DFT results

[DFT (r2SCAN)] amorphous phase of In-Ga-Zn-O with 5:1:6 cation stoichiometry, Zn atom (neighbours O at 1.97, 1.97, 1.98 and 2.01 Å; nearest metal Zn at 2.84 Å; 2.41 Å from the defect) at interstitial H (charge +1; as a hydroxyl; nearest metals Zn at 2.4 Å, In at 2.5 Å, In at 2.6 Å, In at 2.7 Å and In at 3.0 Å) (remark: not checked against measurements; a learned potential made the glass; the structure isn't a minimum in HSE06; without the cell's charged background, about 0.2 eV higher per unit of positive charge; with the core hole its sign may differ): initial-state Zn 1s core-level shift (CLS) from the mean Zn binding energy in the defect-free film = 0.13 eV, Zn 1s binding energy shift in the initial-state approximation, relative to the same atom without the defect = 0.37 eV
[DFT (r2SCAN)] amorphous phase of In-Ga-Zn-O with 1:4:1 cation stoichiometry, Zn atom (bonded to 5 O; 3.73 Å from the defect) at an O vacancy (charge +2; the missing O was bonded to 1 In, 1 Ga and 1 Zn; nearest metals Ga at 2.4 Å, Zn at 2.6 Å, In at 2.6 Å, Ga at 2.8 Å and Ga at 2.9 Å) (remark: not checked against measurements; a learned potential made the glass; without the cell's charged background, about 0.2 eV higher per unit of positive charge; with the core hole its sign may differ): initial-state Zn 1s core-level shift (CLS) from the mean Zn binding energy in the defect-free film = 0.11 eV, Zn 1s binding energy shift in the initial-state approximation, relative to the same atom without the defect = 0.09 eV
[DFT (r2SCAN)] amorphous In-Zn-O with In:Zn = 2:1, Zn atom (bonded to 3 O; to 4 O without the defect; 2.95 Å from the defect) at interstitial H (charge -1; as a hydroxyl; nearest metals Zn at 2.5 Å, Zn at 2.6 Å, In at 2.7 Å, In at 2.8 Å and In at 2.9 Å) (remark: not checked against measurements; a learned potential made the glass; metals trap two of the electrons, and in HSE06 such forms are almost never as stable as charge +1; includes a lasting rearrangement of the glass; without the cell's charged background, about 0.2 eV higher per unit of positive charge; with the core hole its sign may differ): initial-state Zn 1s core-level shift (CLS) from the mean Zn binding energy in the defect-free film = 0.87 eV, Zn 1s binding energy shift in the initial-state approximation, relative to the same atom without the defect = 0.61 eV
[DFT (r2SCAN)] amorphous phase of In-Ga-Zn-O with 1:1:4 cation stoichiometry, Zn atom (bonded to 4 O; 3.77 Å from the defect) at interstitial H (charge +1; as a hydroxyl; nearest metals Zn at 2.3 Å, Ga at 2.6 Å, Ga at 2.7 Å, In at 2.9 Å and Zn at 2.9 Å) (remark: not checked against measurements; a learned potential made the glass; without the cell's charged background, about 0.2 eV higher per unit of positive charge; with the core hole its sign may differ): initial-state Zn 1s core-level shift (CLS) from the mean Zn binding energy in the defect-free film = -0.05 eV, Zn 1s binding energy shift in the initial-state approximation, relative to the same atom without the defect = 0.04 eV
[DFT (r2SCAN)] amorphous In-Zn oxide (In:Zn = 1:1), Zn atom (bonded to 4 O; 3.75 Å from the defect) at interstitial H (charge -1; as H on metal; nearest metals Zn at 1.6 Å, Zn at 1.7 Å, In at 3.3 Å, Zn at 3.5 Å and In at 3.6 Å) (remark: not checked against measurements; a learned potential made the glass; usually not the lowest form at this charge; without the cell's charged background, about 0.2 eV higher per unit of positive charge; with the core hole its sign may differ): initial-state Zn 1s core-level shift (CLS) from the mean Zn binding energy in the defect-free film = -0.07 eV, Zn 1s binding energy shift in the initial-state approximation, relative to the same atom without the defect = -0.01 eV
[DFT (r2SCAN)] amorphous Ga-Zn-O with Ga:Zn = 1:2, Zn atom (bonded to 5 O; 2.71 Å from the defect) at interstitial H (charge +1; as a hydroxyl; nearest metals Zn at 2.3 Å, Zn at 2.4 Å, Ga at 2.6 Å, Zn at 2.7 Å and Zn at 3.1 Å) (remark: not checked against measurements; a learned potential made the glass; includes a lasting rearrangement of the glass; without the cell's charged background, about 0.2 eV higher per unit of positive charge; with the core hole its sign may differ): initial-state Zn 1s core-level shift (CLS) from the mean Zn binding energy in the defect-free film = -0.23 eV, Zn 1s binding energy shift in the initial-state approximation, relative to the same atom without the defect = 0.01 eV
[DFT (r2SCAN)] amorphous phase of In-Ga-Zn-O with 2:1:3 cation stoichiometry, Zn atom (bonded to 4 O; to 5 O without the defect; 2.50 Å from the defect) at an O vacancy holding one H (charge -1; as H on metal; the missing O was bonded to 1 Ga and 3 Zn; nearest metals Ga at 1.8 Å, Zn at 1.9 Å, Zn at 2.5 Å, Zn at 2.9 Å and Zn at 3.3 Å) (remark: not checked against measurements; a learned potential made the glass; it may ionize in a larger cell; metals trap two of the electrons, and in HSE06 such forms are almost never as stable as charge +1; without the cell's charged background, about 0.2 eV higher per unit of positive charge; with the core hole its sign may differ): initial-state Zn 1s core-level shift (CLS) from the mean Zn binding energy in the defect-free film = 0.15 eV, Zn 1s binding energy shift in the initial-state approximation, relative to the same atom without the defect = 0.39 eV
[DFT (r2SCAN)] amorphous In-Zn oxide (In:Zn = 1:3), Zn atom (bonded to 4 O; 3.54 Å from the defect) at an O vacancy holding one H (charge +1; as H on metal; the missing O was bonded to 1 In and 3 Zn; nearest metals Zn at 2.0 Å, Zn at 2.1 Å, In at 2.4 Å, Zn at 2.8 Å and Zn at 3.4 Å) (remark: not checked against measurements; a learned potential made the glass; without the cell's charged background, about 0.2 eV higher per unit of positive charge; with the core hole its sign may differ): initial-state Zn 1s core-level shift (CLS) from the mean Zn binding energy in the defect-free film = 0.29 eV, Zn 1s binding energy shift in the initial-state approximation, relative to the same atom without the defect = 0.16 eV
[DFT (r2SCAN)] amorphous phase of In-Ga-Zn-O with 1:3:2 cation stoichiometry, Zn atom (bonded to 4 O; 3.56 Å from the defect) at an O vacancy (charge +2; the missing O was bonded to 2 In and 1 Ga; nearest metals In at 2.2 Å, Ga at 2.8 Å, In at 3.0 Å, Zn at 3.2 Å and Ga at 3.3 Å) (remark: not checked against measurements; a learned potential made the glass; without the cell's charged background, about 0.2 eV higher per unit of positive charge; with the core hole its sign may differ): initial-state Zn 1s core-level shift (CLS) from the mean Zn binding energy in the defect-free film = -0.21 eV, Zn 1s binding energy shift in the initial-state approximation, relative to the same atom without the defect = 0.04 eV
[DFT (r2SCAN)] amorphous Ga-Zn-O with Ga:Zn = 1:5, Zn atom (bonded to 4 O; to 5 O without the defect; 2.77 Å from the defect) at interstitial H (charge -1; as H on metal; nearest metals Zn at 1.6 Å, Zn at 1.6 Å, Zn at 2.8 Å, Zn at 2.9 Å and Zn at 3.2 Å) (remark: not checked against measurements; a learned potential made the glass; usually not the lowest form at this charge; includes a lasting rearrangement of the glass; without the cell's charged background, about 0.2 eV higher per unit of positive charge; with the core hole its sign may differ): initial-state Zn 1s core-level shift (CLS) from the mean Zn binding energy in the defect-free film = 0.31 eV, Zn 1s binding energy shift in the initial-state approximation, relative to the same atom without the defect = 0.12 eV
[DFT (r2SCAN)] amorphous Ga-Zn-O with Ga:Zn = 2:1, Zn atom (bonded to 4 O; 3.98 Å from the defect) at an O vacancy holding one H (charge +1; as H on metal; the missing O was bonded to 2 Ga and 1 Zn; nearest metals Ga at 1.7 Å, Zn at 1.8 Å, Ga at 3.0 Å, Zn at 3.3 Å and Ga at 3.5 Å) (remark: not checked against measurements; a learned potential made the glass; without the cell's charged background, about 0.2 eV higher per unit of positive charge; with the core hole its sign may differ): initial-state Zn 1s core-level shift (CLS) from the mean Zn binding energy in the defect-free film = -0.54 eV, Zn 1s binding energy shift in the initial-state approximation, relative to the same atom without the defect = -0.17 eV
[DFT (r2SCAN)] amorphous In-Ga-Zn oxide (In:Ga:Zn = 2:1:1), Zn atom (bonded to 5 O; 3.64 Å from the defect) at interstitial H (charge +1; as a hydroxyl; nearest metals Zn at 2.5 Å, In at 2.5 Å, Ga at 2.7 Å, In at 2.7 Å and In at 2.9 Å) (remark: not checked against measurements; a learned potential made the glass; includes a lasting rearrangement of the glass; without the cell's charged background, about 0.2 eV higher per unit of positive charge; with the core hole its sign may differ): initial-state Zn 1s core-level shift (CLS) from the mean Zn binding energy in the defect-free film = -0.66 eV, Zn 1s binding energy shift in the initial-state approximation, relative to the same atom without the defect = -0.04 eV